Computed values

Q: What does r2SCAN ΔSCF on r2SCAN+rVV10 geometries give for a surface Al atom (bonded to 3 N, and to Cl of the adsorbate; level with the adsorbate-free surface's top heavy atom; Al-N 1.84 to 1.91 Å, Al-adsorbate Cl 2.29 Å; one of 2 alike) beside intact adsorbed HfCl4 on bare AlN(10$\bar{1}$0) surface (coverage 1.08 × 10¹⁴ cm⁻²) (remark: its lab check passed, but had no case like this)?
A: The binding energy offset of the aluminum 2p3/2 photoemission peak from the substrate's own peak is 1.25 eV, the initial-state term of ΔE$_{B}$(Al 2p3/2) relative to the substrate line is 1.17 eV and the final-state contribution to the Al 2p3/2 core-level shift relative to the substrate peak is 0.08 eV.

Q: What does RPBE ΔSCF on r2SCAN+rVV10 geometries give for a surface Al atom (bonded to 6 Ru and 3 Al, and to Cl of the adsorbate; level with the adsorbate-free surface's top heavy atom) beside reacted WOCl4 (split into Cl3OW (on Al and Ru) and Cl (on Al and Ru)) on bare RuAl(110) surface (coverage 1.00 × 10¹⁴ cm⁻²) (remark: its lab check passed, but had no case like this; other products may be lower)?
A: The binding energy offset of the aluminum 2p3/2 photoemission peak from the substrate's own peak is 0.56 eV.

Task: estimate the r2SCAN ΔSCF on r2SCAN+rVV10 geometries result for a surface Al atom (bonded to 6 Ni and 3 Al, and to Cl and P of the adsorbate; level with the adsorbate-free surface's top heavy atom) beside reacted PCl3 (split into P (on Al and Ni) and 3 × Cl (on Al and Ni)) on bare NiAl(110) surface (coverage 1.08 × 10¹⁴ cm⁻²) (remark: its lab check passed, but had no case like this; other products may be lower).
Answer: binding energy offset of the aluminum 2p3/2 photoemission peak from the substrate's own peak 0.73 eV, initial-state term of ΔE$_{B}$(Al 2p3/2) relative to the substrate line 0.70 eV and final-state contribution to the Al 2p3/2 core-level shift relative to the substrate peak 0.03 eV

Task: estimate the r2SCAN ΔSCF on r2SCAN+rVV10 geometries result for an Al atom (in C6H19AlN3; bonded to 3 N, and to O of the surface) of reacted Al(NMe2)3 (turned into C6H19AlN3 (with H from the slab, on Al and O)) on amorphous Al$_{2}$O$_{3}$ with 7.2 OH groups/nm² (coverage 0.90 × 10¹⁴ cm⁻²) (remark: not checked against measurements; one small patch, and a learned potential made the glass; the surface is metastable, as it has a lower form; other products may be lower).
Answer: core-level Al 2p3/2 binding-energy shift (relative to Al bonded to 3 N in gaseous Al(NMe2)3) 0.58 eV, initial-state part of the Al 2p3/2 shift (relative to Al bonded to 3 N in gaseous Al(NMe2)3) 1.30 eV and final-state (screening) part of the Al 2p3/2 shift (relative to Al bonded to 3 N in gaseous Al(NMe2)3) -0.72 eV

Task: estimate the r2SCAN ΔSCF on r2SCAN+rVV10 geometries result for an Al atom (in C2H6AlO; bonded to O and C, and to 2 O of the surface) of the adsorbed product of the step O-AlEt2* + H2O → O-AlEt(OH)* + C2H6 (earlier: AlEt3 monomer binds at O-H and loses Et as C2H6) on (101)-oriented α-cristobalite SiO$_{2}$ with a single-silanol surface concentration of 4.9 × 10¹⁴ cm⁻² (coverage 0.61 × 10¹⁴ cm⁻²) (remark: not checked against measurements; the product may have lower forms).
Answer: XPS chemical shift of Al 2p3/2 relative to aluminum bonded to 3 C in gaseous triethylaluminum (TEA) 0.63 eV, initial-state part of the Al 2p3/2 shift (relative to Al bonded to 3 C in gaseous AlEt3) 0.92 eV and final-state (screening) part of the Al 2p3/2 shift (relative to Al bonded to 3 C in gaseous AlEt3) -0.29 eV